Computed values

## hafnium dioxide (HfO2) in #29, carbon at the oxygen position, charge +3, at a 4-fold site of O, C1 symmetry, atom: the defect's C, with 2 O and 3 Hf as neighbours
r2SCAN meta-GGA results
highest local vibrational mode (LVM) frequency with only this atom allowed to move: 866 cm⁻¹
single-atom vibrational frequency along the axis of intermediate stiffness with all other atoms frozen: 815 cm⁻¹
Einstein wavenumber along the softest principal axis (all other atoms fixed): 502 cm⁻¹

## carbon (C) in #227, substitutional tin next to a carbon self-interstitial, charge -2, Cs symmetry, atom: the defect's C, with 3 C and 1 Sn as neighbours
r2SCAN meta-GGA results
remark: the defect has a further local mode, which wasn't calculated
highest local vibrational mode (LVM) frequency with only this atom allowed to move: 1533 cm⁻¹
single-atom vibrational frequency along the axis of intermediate stiffness with all other atoms frozen: 1351 cm⁻¹
Einstein wavenumber along the softest principal axis (all other atoms fixed): 430 cm⁻¹

## aluminium nitride (AlN), beryllium at the aluminum position next to a vacant nitrogen site, charge 0, Cs symmetry, atom: the defect's Be, with 3 N as neighbours
r2SCAN meta-GGA results
highest local vibrational mode (LVM) frequency with only this atom allowed to move: 658 cm⁻¹
single-atom vibrational frequency along the axis of intermediate stiffness with all other atoms frozen: 646 cm⁻¹
Einstein wavenumber along the softest principal axis (all other atoms fixed): 490 cm⁻¹

## ordered Hf0.5Zr0.5O2 in #7, aluminum at the zirconium position next to nitrogen at the oxygen position, polar orthorhombic phase, Hf and Zr in alternate (001) planes, charge +1, at a 3-fold site of O, C1 symmetry, atom: the defect's N, with 1 O, 1 Al and 1 Hf as neighbours
r2SCAN meta-GGA results
highest local vibrational mode (LVM) frequency with only this atom allowed to move: 679 cm⁻¹
single-atom vibrational frequency along the axis of intermediate stiffness with all other atoms frozen: 602 cm⁻¹
Einstein wavenumber along the softest principal axis (all other atoms fixed): 389 cm⁻¹

## 4H-carborundum, magnesium at the silicon position next to phosphorus at the carbon position, 4H polytype, charge +2, C3v symmetry, atom: the defect's Mg, with 4 C and 1 P as neighbours
PBEsol at r²SCAN's lattice results
remark: the ground state's spin is unsure
highest local vibrational mode (LVM) frequency with only this atom allowed to move: 387 cm⁻¹

## zinc-blende InP in F-43m, Be on In's site next to P on In's site, charge +1, Cs symmetry, atom: the defect's P, with 4 P as neighbours
r2SCAN meta-GGA results
remark: further local modes may be missing; the cell may be too small
highest local vibrational mode (LVM) frequency with only this atom allowed to move: 320 cm⁻¹
single-atom vibrational frequency along the axis of intermediate stiffness with all other atoms frozen: 314 cm⁻¹
Einstein wavenumber along the softest principal axis (all other atoms fixed): 310 cm⁻¹

## sapphire (aluminium oxide), carbon at the aluminum position next to magnesium at the aluminum position, charge +3, C1 symmetry, atom: the defect's C, with 3 O as neighbours
r2SCAN meta-GGA results
remark: the ground state's spin is unsure
highest local vibrational mode (LVM) frequency with only this atom allowed to move: 1260 cm⁻¹
single-atom vibrational frequency along the axis of intermediate stiffness with all other atoms frozen: 1191 cm⁻¹
Einstein wavenumber along the softest principal axis (all other atoms fixed): 745 cm⁻¹

## gallium(III) arsenide (GaAs), carbon at the arsenic position next to silicon at the gallium position, charge 0, C3v symmetry, atom: the defect's Si, with 1 C and 3 As as neighbours
r2SCAN meta-GGA results
highest local vibrational mode (LVM) frequency with only this atom allowed to move: 384 cm⁻¹
single-atom vibrational frequency along the axis of intermediate stiffness with all other atoms frozen: 325 cm⁻¹
Einstein wavenumber along the softest principal axis (all other atoms fixed): 325 cm⁻¹

## aluminium arsenide (AlAs), carbon at the arsenic position next to hydrogen at an interstitial site, charge 0, C3v symmetry, atom: the defect's C, with 1 H and 3 Al as neighbours
r2SCAN meta-GGA results
highest local vibrational mode (LVM) frequency with only this atom allowed to move: 818 cm⁻¹
single-atom vibrational frequency along the axis of intermediate stiffness with all other atoms frozen: 596 cm⁻¹
Einstein wavenumber along the softest principal axis (all other atoms fixed): 596 cm⁻¹

## zinc(II) oxide (ZnO), phosphorus at the oxygen position, charge -1, C3v symmetry, atom: the defect's P, with 4 Zn as neighbours
PBEsol at r²SCAN's lattice results
highest local vibrational mode (LVM) frequency with only this atom allowed to move: 368 cm⁻¹

## cubic yttrium(III) oxide, nitrogen at the oxygen position next to silicon at the yttrium position, charge -2, C1 symmetry, atom: the defect's N, with 1 Si, 3 Y and 1 O as neighbours
r2SCAN meta-GGA results
highest local vibrational mode (LVM) frequency with only this atom allowed to move: 755 cm⁻¹
single-atom vibrational frequency along the axis of intermediate stiffness with all other atoms frozen: 426 cm⁻¹
Einstein wavenumber along the softest principal axis (all other atoms fixed): 396 cm⁻¹

## boron nitride (BN) in #216, carbon at the boron position, charge -1, Cs symmetry, atom: the defect's C, with 3 N and 1 B as neighbours
PBEsol at r²SCAN's lattice results
highest local vibrational mode (LVM) frequency with only this atom allowed to move: 1009 cm⁻¹

## monoclinic zirconium oxide, carbon at the oxygen position next to calcium at the zirconium position, charge +4, at a 3-fold site of O, C1 symmetry, atom: the defect's C, with 3 O and 3 Zr as neighbours
r2SCAN meta-GGA results
highest local vibrational mode (LVM) frequency with only this atom allowed to move: 1328 cm⁻¹
single-atom vibrational frequency along the axis of intermediate stiffness with all other atoms frozen: 1253 cm⁻¹
Einstein wavenumber along the softest principal axis (all other atoms fixed): 733 cm⁻¹

## germanium (Ge), substitutional arsenic next to substitutional sulfur, at the measured lattice, charge +1, C3v symmetry, atom: the defect's S, with 3 Ge as neighbours
r2SCAN meta-GGA results
highest local vibrational mode (LVM) frequency with only this atom allowed to move: 282 cm⁻¹
single-atom vibrational frequency along the axis of intermediate stiffness with all other atoms frozen: 282 cm⁻¹
Einstein wavenumber along the softest principal axis (all other atoms fixed): 121 cm⁻¹